DFT results

With r2SCAN+rVV10, we obtain for a C atom (in C3H9HfNO; bonded to 2 H, N and C) of the adsorbed product of the step (O)2Hf(NEtMe)2* + H2O → (O)2Hf(NEtMe)(OH)* + HNEtMe (earlier: Hf(NEtMe)4 binds at O-H and loses NEtMe as HNEtMe, then the grafted group loses NEtMe as HNEtMe to another O-H) on a-SiO2 functionalized with OH at 4.1 groups/nm² (adsorbate coverage of 0.69 per nm²) (remark: one small patch, and a learned potential made the glass; the surface is metastable, as it has a lower form; the product may have lower forms) an interatomic distance between bonded C and H atoms of 1.10 Å, an interatomic distance between bonded C and N atoms of 1.46 Å, a r(C-C) of 1.52 Å and a vertical position with respect to the top non-H surface atom prior to adsorption of -0.3 Å.
With r2SCAN+rVV10, we obtain for a C atom (in CH3; bonded to 3 H, and to O of the surface) of reacted SiMe3(NMe2) (split into C4H12NSi (on Ir and O) and CH3 (on O)) on (2×2)-O_fcc/Ir(111) at θ_O = 0.25 (adsorbate coverage of 0.98 per nm²) (remark: other products may be lower) an interatomic distance between bonded C and H atoms of 1.09 Å, a C–O(surf) bond length of 1.44 Å and a vertical position with respect to the top non-H surface atom prior to adsorption of 1.7 Å.
Calculations on a C atom (bonded to H and 2 C; one of 3 alike) of intact adsorbed MgCp2 on hydroxylated monoclinic HfO2(-111), with 2.3 terminal OH and 2.3 bridging OH per nm² (coverage 0.76 per nm²) with r2SCAN+rVV10 (remark: partly dissociated, with a bond stretched by over 18%) yield an interatomic distance between bonded C and H atoms of 1.08 Å, a lower end of the C–C bond-length range of 1.38 Å, an upper end of the C–C bond-length range of 1.43 Å and a vertical position with respect to the top non-H surface atom prior to adsorption of 1.2 Å.
Calculations on a C atom (bonded to 3 H and C; one of 2 alike) of intact adsorbed AlMe2(OiPr) on bare Si(100) slab with p(2×2) dimer buckling (adsorbate coverage of 0.85 per nm²) with r2SCAN+rVV10 (remark: at best metastable, as a reacted form is lower) yield an interatomic distance between bonded C and H atoms of 1.09 Å, a r(C-C) of 1.51 Å and a vertical position with respect to the top non-H surface atom prior to adsorption of 2.0 Å.
Calculations on a C atom (bonded to 3 H and C; one of 4 alike) of intact adsorbed SiH3(NiPr2) on bare MgO(100) (coverage 0.71 per nm²) with r2SCAN+rVV10 yield an interatomic distance between bonded C and H atoms of 1.09 Å, a r(C-C) of 1.53 Å and a vertical position with respect to the top non-H surface atom prior to adsorption of 4.5 Å.
With r2SCAN+rVV10, we obtain for a C atom (bonded to H, 2 C and Ru, and to 3 Ru of the surface) of intact adsorbed Ru(EtCp)2 on bare Ru(0001) (coverage 0.99 per nm²) (remark: at best metastable, as a reacted form is lower) an interatomic distance between bonded C and H atoms of 1.14 Å, a r(C-C) of 1.48 Å, an interatomic distance between bonded C and Ru atoms of 2.23 Å, a length of the shortest bond from carbon to surface ruthenium of 2.37 Å, a longest C–Ru(surf) bond length of 2.56 Å and a vertical position with respect to the top non-H surface atom prior to adsorption of 1.9 Å.
With r2SCAN+rVV10, we obtain for a C atom (bonded to H, N and C, and to Mo of the surface; one of 2 alike) of intact adsorbed 1,3-dimethylimidazol-2-ylidene on Mo(110) (clean surface) (adsorbate coverage of 0.89 per nm²) an interatomic distance between bonded C and H atoms of 1.08 Å, an interatomic distance between bonded C and N atoms of 1.45 Å, a r(C-C) of 1.46 Å, a C–Mo(surf) bond length of 2.37 Å and a vertical position with respect to the top non-H surface atom prior to adsorption of 2.2 Å.
Calculations on a C atom (in C6H15O3Si; bonded to 2 H, O and C; C-O 1.44 Å, C-C 1.51 Å; one of 2 alike) of reacted Si(OEt)4 (split into C6H15O3Si (on W) and C2H5O (on W)) on W(110) (clean surface) (adsorbate coverage of 0.88 per nm²) with r2SCAN+rVV10 (remark: other products may be lower) yield an interatomic distance between bonded C and H atoms of 1.10 Å and a vertical position with respect to the top non-H surface atom prior to adsorption of 3.1 Å.
Calculations on a C atom (in C2H5Ga; bonded to 2 H, C and Ga) of reacted GaEt3 (split into C2H5Ga (on Ni) and 2 × C2H5 (on Si)) on bare NiSi(010), in the setting Pnma, whose b is the shortest axis (coverage 0.89 per nm²) with r2SCAN+rVV10 (remark: the thin slab distorts; the surface is metastable, as it has a lower form; other products may be lower) yield an interatomic distance between bonded C and H atoms of 1.09 Å, a r(C-C) of 1.53 Å, an interatomic distance between bonded C and Ga atoms of 1.97 Å and a vertical position with respect to the top non-H surface atom prior to adsorption of 3.8 Å.
Calculations on a C atom (bonded to 2 H and 2 C; C-C 1.52 to 1.53 Å) of intact adsorbed butanal on amorphous Al2O3 with 7.2 OH per nm² (coverage 0.90 per nm²) with r2SCAN+rVV10 (remark: one small patch, and a learned potential made the glass; the surface is metastable, as it has a lower form) yield an interatomic distance between bonded C and H atoms of 1.09 Å and a vertical position with respect to the top non-H surface atom prior to adsorption of 2.1 Å.
With r2SCAN+rVV10, we obtain for a C atom (bonded to 3 H and C; the lower in binding energy of 2 such; one of 3 alike) of gaseous (tert-butylimido)tris(diethylamido)niobium (Nb(NtBu)(NEt2)3) (isolated molecule) an interatomic distance between bonded C and H atoms of 1.09 Å and a r(C-C) of 1.53 Å.
With r2SCAN+rVV10, we obtain for a C atom (in C5H5; bonded to H and 2 C) of the adsorbed product of the step RuCp2 → Ru(C5H5)* + C5H5* on bare Cu(111) (coverage 1.14 per nm²) (remark: the product may have lower forms) an interatomic distance between bonded C and H atoms of 1.09 Å, a r(C-C) of 1.42 Å and a vertical position with respect to the top non-H surface atom prior to adsorption of 2.2 Å.